DFT results

- transition state for F penetration into the Mo(111) surface, 5.8 F nm⁻² adsorbed layer with 3 atoms per cell, most weakly bound atom, between its lowest-energy site at depth 0 to 2.15 Å and that at depth 2.15 to 4.3 Å, other atoms of the layer left on the surface: rev-vdW-DF2 height h of F above the top atoms of the bare surface -3.15 Å, closest fluorine–molybdenum contact distance 2.00 Å, r(F···F) to the closest other F in the layer 5.46 Å, Bader charge on F -0.82 e
- subsurface interstitial F under the Al-terminated γ-TiAl(110) surface, indices of the four-atom cell, the most weakly bound atom of an adsorbed layer of 10.2 F atoms/nm² (7 per cell), with the others left on the surface, most stable site up to 2.15 Å deep: rev-vdW-DF2 (remark: metastable, as a structure with another adatom moved lies lower) height h of F above the top atoms of the bare surface -2.36 Å, closest fluorine–aluminum contact distance 1.84 Å, closest fluorine–titanium contact distance 2.16 Å, r(F···F) to the closest other F in the layer 2.46 Å, Bader charge on F -0.96 e
- transition state for diffusion of F into the Al-terminated θ-CuAl2(001) surface, 9.6 F nm⁻² adsorbed layer with 7 atoms per cell, most weakly bound atom, between its lowest-energy site at depth 0 to 2.15 Å and that at depth 2.15 to 5 Å, other atoms of the layer left on the surface: rev-vdW-DF2 (remark: the layer reconstructs the surface, and other reconstructions may be lower; a whole plane shifted sideways, so it may depend on the slab's size; the saddle leads to a state with a displaced host atom) height h of F above the top atoms of the bare surface -0.80 Å, r(F···F) to the closest other F in the layer 3.00 Å
- Mo/Si-terminated tetragonal MoSi<sub>2</sub>(110) surface with subsurface interstitial F, F coverage 9.3 atoms/nm² (5 per cell), most weakly bound atom at its most stable site 2.15–4.3 Å below the surface, the rest staying adsorbed: rev-vdW-DF2 (remark: metastable, as a structure with a displaced host atom lies lower) height h of F above the top atoms of the bare surface -2.85 Å, closest fluorine–silicon contact distance 1.78 Å, closest fluorine–molybdenum contact distance 2.15 Å, r(F···F) to the closest other F in the layer 5.01 Å, Bader charge on F -0.93 e
- atomic fluorine occupying a subsurface interstice of cobalt/silicon-terminated CoSi<sub>2</sub>(110), F coverage 4.9 atoms/nm² (4 per cell), most weakly bound atom at its most stable site 2.15–4.3 Å below the surface, the rest staying adsorbed: rev-vdW-DF2 (remark: metastable, as a structure with another adatom moved lies lower) height h of F above the top atoms of the bare surface -2.73 Å, closest fluorine–silicon contact distance 1.81 Å, closest fluorine–cobalt contact distance 2.06 Å, r(F···F) to the closest other F in the layer 5.13 Å, Bader charge on F -0.94 e